First-principles data

At the HSE06 level, GeMgN₂ in No. 26 shows a net magnetic moment μ of 0.00 Bohr magnetons per atom.
At the r²SCAN level, AcP₂Th in No. 166 shows a net magnetic moment μ of 0.00 Bohr magnetons per atom.
According to r²SCAN, Li₅Sr in No. 191 has a net magnetic moment μ of 0.00 Bohr magnetons per atom.
At the r²SCAN level, In₄Sr in No. 139 shows a net magnetic moment μ of 0.00 Bohr magnetons per atom.
At the r2SCAN+rVV10 level, HNNa₂O₄ in No. 1 shows a net magnetic moment μ of 0.00 Bohr magnetons per atom.
According to r2SCAN+U, Br₅Li₃Mn in No. 1 (remark: the magnetic order is undecided) has a net magnetic moment μ of 0.56 Bohr magnetons per atom.
According to r²SCAN, MoNiP in No. 189 has a net magnetic moment μ of 0.00 Bohr magnetons per atom.
According to r²SCAN, CaO₅Zn₄ in No. 8 has a net magnetic moment μ of 0.00 Bohr magnetons per atom.
At the r²SCAN level, AuPtSb₂Sc₂ in No. 115 shows a net magnetic moment μ of 0.00 Bohr magnetons per atom.
At the r2SCAN+rVV10 level, SnO in Pmn21 shows a net magnetic moment μ of 0.00 Bohr magnetons per atom.
At the r²SCAN level, ScCuZnAl in F-43m shows a net magnetic moment μ of 0.00 Bohr magnetons per atom.
According to r2SCAN+rVV10, H₂OSi₂ in No. 8 has a net magnetic moment μ of 0.00 Bohr magnetons per atom.
According to r²SCAN, Rb2TlLu3O6 in C2/m has a net magnetic moment μ of 0.00 Bohr magnetons per atom.
At the r2SCAN+rVV10 level, NNbO₃Sr₂ in No. 44 shows a net magnetic moment μ of 0.00 Bohr magnetons per atom.
At the r2SCAN+rVV10 level, ITe₄ThY in No. 38 shows a net magnetic moment μ of 0.00 Bohr magnetons per atom.
At the r2SCAN+rVV10 level, K₂S₄TeZn₂ in No. 12 shows a net magnetic moment μ of 0.00 Bohr magnetons per atom.